{"compound": "SiF(CH3)3* dissociation to Si(CH3)3* + F* at the (111) surface of platinum", "method": "RPBE//rev-vdW-DF2", "remark": "the reactant is unbound in this method, so this means little", "energy barrier for the surface reaction from the adsorbed initial state [eV]": 1.82}
{"compound": "zinc(II) oxide (ZnO)", "system": "nearest-neighbor N_O–Ag_Zn pair, charge +3, spin 1/2, about Cs symmetry, nucleus: N with 1 O at 1.23 Å and 1 Ag at 2.04 Å, part of the defect and with the most spin", "method": "r2SCAN on HSE06 geometries", "remark": "in a test radical the isotropic part was over 25% off the all-electron value", "isotropic part of the nitrogen-14 hyperfine tensor [MHz]": 42.1, "dipolar hyperfine coupling T of ¹⁴N (A∥ = A_iso + 2T) [MHz]": 37.7}